Calculated properties

- GaN(0001) at θ(F) = 0.75 ML with respect to top-layer Ga, top Ga atom (originally bonded to 3 N and 3 F) carrying 2 hfac (the surface has 2 F fewer), surface area of 1.40 nm² per cell: r2SCAN+rVV10 (remark: a state may be metastable; crowded by its periodic images; the polar slab has an unscreened field) atomic charge of Ga from Bader analysis 2.17 e, sum of the Bader charges of the ligands -1.33 e, displacement of the Ga atom away from the surface 2.78 Å, shortest bond distance from the Ga atom to the surface 1.94 Å, residual coordination number of the Ga atom to the surface 3
- sixfold-coordinated site on GaF₃(011̄2), top Ga atom (originally bonded to 6 F) carrying 1 OCH3 (the surface has 1 F fewer), surface area of 2.01 nm² per cell: r2SCAN+rVV10 (remark: a state may be metastable) atomic charge of Ga from Bader analysis 2.19 e, sum of the Bader charges of the ligands -0.58 e, displacement of the Ga atom away from the surface 0.05 Å, shortest bond distance from the Ga atom to the surface 1.94 Å, residual coordination number of the Ga atom to the surface 4